Computed values

orthorhombic Br3 V1 (Fddd); r²SCAN+U+rVV10; maximum altermagnetic spin splitting: 0.15 eV; mean altermagnetic band splitting: 0.034 eV
tetragonal Co1 K1 O2 (I-42d); r2SCAN; maximum altermagnetic spin splitting: 0.04 eV; energy of the lowest non-altermagnetic order relative to the lowest altermagnetic order: 144.3 meV per magnetic atom
NaFeF3 (Pnma); r²SCAN+U; maximum altermagnetic spin splitting: 0.01 eV; mean altermagnetic band splitting: 0.003 eV; energy of the lowest non-altermagnetic order relative to the lowest altermagnetic order: 8.5 meV per magnetic atom
LaCu2O4 (C2/c); r2SCAN; maximum altermagnetic spin splitting: 0.20 eV; mean altermagnetic band splitting: 0.042 eV; energy of the lowest non-altermagnetic order relative to the lowest altermagnetic order: 0.3 meV per magnetic atom
monoclinic Cl6 K2 Tc1 (P2_1/c); r²SCAN+rVV10; maximum altermagnetic spin splitting: 0.03 eV; mean altermagnetic band splitting: 0.003 eV; energy of the lowest non-altermagnetic order relative to the lowest altermagnetic order: 0.1 meV per magnetic atom
TlMn2F5 (Imm2); r²SCAN+U; maximum altermagnetic spin splitting: 0.14 eV; mean altermagnetic band splitting: 0.025 eV; energy of the lowest non-altermagnetic order relative to the lowest altermagnetic order: 5.9 meV per magnetic atom
tetragonal Cs1 Mn2 O1 P1 (I4mm); r²SCAN+rVV10; maximum altermagnetic spin splitting: 0.79 eV; mean altermagnetic band splitting: 0.364 eV; energy of the lowest non-altermagnetic order relative to the lowest altermagnetic order: 0.0 meV per magnetic atom
orthorhombic Br2 F2 Ta1 (Cmce); r²SCAN+rVV10; maximum altermagnetic spin splitting: 0.03 eV; mean altermagnetic band splitting: 0.011 eV; energy of the lowest non-altermagnetic order relative to the lowest altermagnetic order: 0.0 meV per magnetic atom
tetragonal Cl2 O1 V2 (I4/mmm); r2SCAN; maximum altermagnetic spin splitting: 1.43 eV; mean altermagnetic band splitting: 0.523 eV; energy of the lowest non-altermagnetic order relative to the lowest altermagnetic order: 0.1 meV per magnetic atom
monoclinic Ag1 Hg1 I5 Mn1 (P2_1); r²SCAN+rVV10; maximum altermagnetic spin splitting: 0.16 eV; mean altermagnetic band splitting: 0.018 eV; energy of the lowest non-altermagnetic order relative to the lowest altermagnetic order: 0.5 meV per magnetic atom
orthorhombic Mn1 Na1 O2 (Cmmm); r2SCAN; maximum altermagnetic spin splitting: 0.12 eV; mean altermagnetic band splitting: 0.024 eV; energy of the lowest non-altermagnetic order relative to the lowest altermagnetic order: 16.6 meV per magnetic atom
orthorhombic F4 Tc1 (Cmce); r2SCAN; maximum altermagnetic spin splitting: 0.09 eV; mean altermagnetic band splitting: 0.017 eV; energy of the lowest non-altermagnetic order relative to the lowest altermagnetic order: 0.0 meV per magnetic atom
orthorhombic O6 Rb2 Ru1 Ta1 (Imma); r²SCAN+rVV10; maximum altermagnetic spin splitting: 0.31 eV; mean altermagnetic band splitting: 0.052 eV; energy of the lowest non-altermagnetic order relative to the lowest altermagnetic order: 1.7 meV per magnetic atom
tetragonal K1 Mn1 O2 (I-42d); r²SCAN+rVV10; maximum altermagnetic spin splitting: 0.05 eV; energy of the lowest non-altermagnetic order relative to the lowest altermagnetic order: 30.6 meV per magnetic atom
tetragonal As4 K4 Mn2 Ti1 (I-42m); r²SCAN+rVV10; maximum altermagnetic spin splitting: 0.98 eV; mean altermagnetic band splitting: 0.383 eV; energy of the lowest non-altermagnetic order relative to the lowest altermagnetic order: 1.0 meV per magnetic atom
orthorhombic Cl3 K1 Mn1 (Imma); r²SCAN+U+rVV10; maximum altermagnetic spin splitting: 0.08 eV; mean altermagnetic band splitting: 0.013 eV; energy of the lowest non-altermagnetic order relative to the lowest altermagnetic order: 10.1 meV per magnetic atom
monoclinic Cu1 La2 O6 Ru1 (P2_1/m); r2SCAN; maximum altermagnetic spin splitting: 0.07 eV; mean altermagnetic band splitting: 0.007 eV; energy of the lowest non-altermagnetic order relative to the lowest altermagnetic order: 0.4 meV per magnetic atom
tetragonal Co2 Rb2 Se4 Zn1 (P4_2/nnm); r2SCAN; maximum altermagnetic spin splitting: 0.52 eV; mean altermagnetic band splitting: 0.069 eV; energy of the lowest non-altermagnetic order relative to the lowest altermagnetic order: 0.6 meV per magnetic atom
kamiokite (Fe2Mo3O8); r²SCAN+U; maximum altermagnetic spin splitting: 0.04 eV; mean altermagnetic band splitting: 0.004 eV; energy of the lowest non-altermagnetic order relative to the lowest altermagnetic order: 0.3 meV per magnetic atom
orthorhombic As1 Fe2 O5 (Pnma); r²SCAN+U; maximum altermagnetic spin splitting: 0.06 eV; mean altermagnetic band splitting: 0.004 eV; energy of the lowest non-altermagnetic order relative to the lowest altermagnetic order: 15.4 meV per magnetic atom
tetragonal Cd1 Mn4 Se5 (I-4); r²SCAN+rVV10; maximum altermagnetic spin splitting: 0.24 eV; mean altermagnetic band splitting: 0.057 eV; energy of the lowest non-altermagnetic order relative to the lowest altermagnetic order: 3.2 meV per magnetic atom
monoclinic Ba3 Cu3 La1 Ni1 O8 (C2/c); r2SCAN; maximum altermagnetic spin splitting: 0.29 eV; mean altermagnetic band splitting: 0.030 eV
monoclinic F4 Na1 Ta1 (P2_1/c); r²SCAN+rVV10; maximum altermagnetic spin splitting: 0.02 eV; mean altermagnetic band splitting: 0.005 eV; energy of the lowest non-altermagnetic order relative to the lowest altermagnetic order: -0.2 meV per magnetic atom
monoclinic F5 Fe1 K1 (C2/c); r²SCAN+U; maximum altermagnetic spin splitting: 0.07 eV; mean altermagnetic band splitting: 0.014 eV; energy of the lowest non-altermagnetic order relative to the lowest altermagnetic order: 0.1 meV per magnetic atom
V3O4 (I41/amd); r²SCAN+U; maximum altermagnetic spin splitting: 0.15 eV; mean altermagnetic band splitting: 0.033 eV; energy of the lowest non-altermagnetic order relative to the lowest altermagnetic order: 2.5 meV per magnetic atom
rutile FeF2; r²SCAN+U; maximum altermagnetic spin splitting: 0.06 eV; mean altermagnetic band splitting: 0.014 eV; energy of the lowest non-altermagnetic order relative to the lowest altermagnetic order: 5.0 meV per magnetic atom
orthorhombic F3 Fe1 (C222_1); r²SCAN+U; maximum altermagnetic spin splitting: 0.13 eV; mean altermagnetic band splitting: 0.024 eV; energy of the lowest non-altermagnetic order relative to the lowest altermagnetic order: 1.0 meV per magnetic atom
orthorhombic I1 Li1 Mn2 Te2 (Cmc2_1); r2SCAN; maximum altermagnetic spin splitting: 0.27 eV; mean altermagnetic band splitting: 0.020 eV; energy of the lowest non-altermagnetic order relative to the lowest altermagnetic order: 1.3 meV per magnetic atom
orthorhombic O4 Sc1 W1 (Pnc2); r²SCAN+U; maximum altermagnetic spin splitting: 0.23 eV; mean altermagnetic band splitting: 0.080 eV; energy of the lowest non-altermagnetic order relative to the lowest altermagnetic order: -0.2 meV per magnetic atom
orthorhombic Na1 O2 V1 (Pnma); r²SCAN+U; maximum altermagnetic spin splitting: 0.02 eV; mean altermagnetic band splitting: 0.003 eV; energy of the lowest non-altermagnetic order relative to the lowest altermagnetic order: 7.1 meV per magnetic atom
monoclinic Ba3 Be1 Mn2 O6 (C2); r2SCAN; maximum altermagnetic spin splitting: 0.10 eV; mean altermagnetic band splitting: 0.027 eV; energy of the lowest non-altermagnetic order relative to the lowest altermagnetic order: 2.9 meV per magnetic atom
tetragonal F12 Fe1 Li1 Ni4 (I4_1md); r²SCAN+U; maximum altermagnetic spin splitting: 0.19 eV; mean altermagnetic band splitting: 0.032 eV; energy of the lowest non-altermagnetic order relative to the lowest altermagnetic order: 3.9 meV per magnetic atom